We ran RPBE at r2SCAN's lattice on the Ta<sub>Zr</sub>–H<sub>i</sub> complex in baddeleyite (ZrO<sub>2</sub>) (q = -1, point group C1) and found that its hydrogen–tantalum bond distance in the defect center is 1.804 Å.